DFT results

| crystal | case | functional | remark | core-level In 3d binding-energy shift (relative to its element's mean in the defect-free film) [eV] |
|---|---|---|---|---|
| a-InGaZnO4 (low density, 4.75 g/cc) | In atom (neighbours O at 2.02, 2.06, 2.07 and 2.11 Å; nearest metal Ga at 3.13 Å; 2.48 Å from the defect) at an O vacancy (charge +2; the missing O was bonded to 1 In and 2 Ga; nearest metals In at 2.5 Å, Ga at 2.6 Å, Ga at 2.8 Å, Zn at 3.3 Å and Zn at 3.3 Å) | r2SCAN ΔSCF | not checked against measurements; a learned potential made the glass; without the cell's charged background, about 0.2 eV higher per unit of positive charge | 0.85 |